{"formula": "Sc3Pd2In4", "sg": "P-6", "xc": "DFT (PBEsol)", "N(E) within ~0.2 eV of EF [states/eV per atom]": 0.372, "Hill-averaged shear modulus GH [GPa]": 51.65, "polycrystalline Young's modulus (Hill) [GPa]": 131.2, "C11 [GPa]": 168.5, "C12 [GPa]": 62.80, "C13 [GPa]": 71.87}